With r2SCAN+D4, we obtain for GaSe4Cl3 [P1] a formation energy per atom of -0.7 eV/atom. Calculations on KLaMgMoO6 [P21/m] with DFT (r2SCAN) yield a volumetric mass density of 5.28 g/cm^3, an energy relative to competing phases of 9 meV per atom and an atomization energy per atom of 5.73 eV/atom. With DFT-PBE, we obtain for vanadium manganese silicide (VMnSi₄) [P4/mmm] an incompressibility of 180 GPa. Calculations on Al₃SbO₆ [P3̄] with r2SCAN+rVV10 yield a shear modulus G of 53 GPa and an E-modulus of 127 GPa.